compound & space group & method & result \\
\hline
Cd₄AsSe₂Cl & Pmn2₁, orthorhombic & r2SCAN & mean effective mass m* of the heavier charge carrier 1.52 m_e \\
Ca₃SbN & R3̄m, rhombohedral & r2SCAN & mean effective mass m* of the heavier charge carrier 0.65 m_e \\
BaPbSnO₃ & P2₁/m, monoclinic & r2SCAN & mean effective mass m* of the heavier charge carrier 0.41 m_e \\
TaSbO₄ & Pna2₁, orthorhombic & r2SCAN & mean effective mass m* of the heavier charge carrier 2.97 m_e; mean effective mass ratio max(me*, mh*)/min(me*, mh*) 2.08 \\
NaGe₃P₃ & Pmc2₁, orthorhombic & r2SCAN & mean effective mass m* of the heavier charge carrier 0.94 m_e \\
monoclinic Cu2GeS3 & Cc & r2SCAN+rVV10 & mean effective mass m* of the heavier charge carrier 0.64 m_e \\
CsNbB₂O₆ & Pmn2₁, orthorhombic & r2SCAN & mean effective mass m* of the heavier charge carrier 2.42 m_e; mean effective mass ratio max(me*, mh*)/min(me*, mh*) 2.22 \\
Ruddlesden-Popper Ba2PbO4 & I4/mmm & r2SCAN & mean effective mass m* of the heavier charge carrier 2.04 m_e \\